{"formula": "Ga2BP3", "sg": "No. 44", "xc": "PBEsol", "crystal density [g/cm^3]": 3.994, "mean nearest-neighbor separation [Å]": 2.103, "a [Å]": 3.588, "b lattice parameter [Å]": 10.85, "unit-cell edge length c [Å]": 5.196, "⟨d⟩ from the Ga site to its 4 NNs [Å]": 2.330}
{"formula": "KTe", "sg": "No. 55", "case": "-2.4% isotropic strain within the (001) plane", "xc": "SOGGA11", "remark": "doubtful", "average high-frequency dielectric constant": 8.085, "directionally averaged long-wavelength refractive index": 2.844}
{"formula": "VIrCo", "sg": "No. 194", "case": "-0.75% isotropic strain within the (0001) plane", "xc": "HSE06", "near-Fermi-level density of states (DOS, window half-width ≈ 0.2 eV) [states/eV per atom]": 0.434, "ΔE vs. the undeformed cell [meV atom⁻¹]": 2.864, "direction-averaged in-plane stress σip (positive for tension) [GPa]": -5.102}
{"formula": "HfNbAg", "sg": "No. 129", "xc": "mBEEF", "volume per atom [Å^3/atom]": 18}
{"formula": "Hf2SnS4Te2", "sg": "Cm", "xc": "r2SCAN+D3(BJ)", "near-Fermi-level density of states (DOS, window half-width ≈ 0.4 eV) [states/eV per atom]": 0.188, "ω_max(Γ) of the simulation cell [cm⁻¹]": 314.4}
{"formula": "BaPtGe3", "sg": "No. 42", "xc": "HSE06", "calculated Eg [eV]": 0.0}
{"formula": "MgS", "sg": "No. 136", "case": "-1% isotropic strain within the (110) plane", "xc": "DSH", "calculated Eg [eV]": 5.5}
{"formula": "Hf2RhAu3", "sg": "No. 99", "case": "uniaxially strained by +0.5% along [110]", "xc": "LDA", "calculated Eg [eV]": 0.0}
{"formula": "Mn2Ge", "sg": "No. 194", "case": "(0001) biaxial strain, ε∥ = +1%, ε⊥ = 0", "xc": "r2SCAN", "remark": "without LO-TO splitting", "highest Γ-point phonon frequency [cm⁻¹]": 264}
{"formula": "SrGa2Bi", "sg": "No. 123", "xc": "HSE06", "volume per atom [Å^3/atom]": 27}
{"formula": "MnHfCl6", "sg": "No. 148", "xc": "LDA", "net magnetization [μ_B/atom]": 0.6}
{"formula": "Ir2ZnGa", "sg": "No. 123", "xc": "r2SCAN", "volume per atom [Å^3/atom]": 14}
{"formula": "BaRuAs", "sg": "P4/nmm", "case": "+1% biaxial strain in the (001) plane", "xc": "PET-OMat-S (machine-learned potential)", "volume per atom [Å^3/atom]": 30}
{"formula": "MgZrNi2", "sg": "No. 38", "xc": "PBEsol", "longitudinal wave velocity of the polycrystalline aggregate [km s⁻¹]": 5.071, "isotropic aggregate VS [km s⁻¹]": 2.446, "Debye temperature ΘD from the average sound velocity [K]": 327.9}
{"formula": "HfIrBi", "sg": "F-43m", "case": "on the lattice of HfCoBi", "xc": "HSE06", "calculated direct band gap [eV]": 1.315}
{"formula": "Mo3WO12", "sg": "No. 8", "xc": "HSE06", "calculated Eg [eV]": 2.4}
{"formula": "Ta2Cu3IrAl2", "sg": "P4mm", "case": "on the lattice of Ta2Ru3IrAl2", "xc": "HSE06", "near-Fermi-level density of states (DOS, window half-width ≈ 0.2 eV) [states/eV per atom]": 0.475}
{"formula": "monoclinic ZnWO4", "xc": "HSE06", "calculated Eg [eV]": 4.4}
{"formula": "Al2P2Se5S", "sg": "No. 8", "xc": "rVV10", "volume per atom [Å^3/atom]": 26}
{"formula": "NiSnF6", "sg": "No. 148", "case": "uniaxially strained by -1% along [0001]", "xc": "vdW-DF-C09", "remark": "doubtful: it relaxed to a cell whose proportions differ from the given one's by over 8%", "largest local magnetic moment (spin contribution) [Bohr magnetons]": 1.661, "ΔE vs. the undeformed cell [meV atom⁻¹]": 0.194, "uniaxial stress (tension positive) [GPa]": -0.510}
{"formula": "α-CuInSe2", "xc": "r2SCAN", "formation energy [eV atom⁻¹]": -0.6, "experiment": "formation enthalpy = -200 kJ/mol"}
{"formula": "InPdAu6", "sg": "I4/mmm", "xc": "PBEsol", "bulk modulus K [GPa]": 164}
{"formula": "NiAu", "sg": "No. 129", "case": "external pressure of 4 GPa", "xc": "PET-OMat-S (machine-learned potential)", "softest optical mode frequency at q = 0 (negative if unstable) [cm⁻¹]": 76.49}
{"formula": "CaCo2O6", "sg": "No. 162", "case": "uniaxially strained by +0.75% along [11-20]", "xc": "PET-OMat-S (machine-learned potential)", "softest optical mode frequency at q = 0 (negative if unstable) [cm⁻¹]": 167.7}